Simulation summary

| compound | system | method | remark | base-10 logarithm of the per-site net rate in s⁻¹ at 150 °C, assuming no competing reactions | base-10 logarithm of the per-site net rate in s⁻¹ at 250 °C, assuming no competing reactions | base-10 logarithm of the per-site net rate in s⁻¹ at 350 °C, assuming no competing reactions | base-10 logarithm of the per-site net rate in s⁻¹ at 450 °C, assuming no competing reactions |
|---|---|---|---|---|---|---|---|
| SiOCH model surface of methylated a-SiO2 (2.8 Si-CH3/nm², 1.4 OH/nm²) | reaction C5HF6O2* + H2 → Hhfac + H* at a full inhibitor layer of hexafluoroacetylacetone (enol) (bound by Hhfac + OH* → C5HO2F6* + H2O; 0.7 per nm²), lateral cell area 1.45 nm², under 10 Pa of gas | transition-state theory on HSE06-D3(BJ)//r²SCAN+rVV10 | r2SCAN+rVV10 missed its lab check on layers' densities and losses; one patch of a glass that a learned potential made; the slab may have a lower form | -19.1 | -15.1 | -12.5 | -10.5 |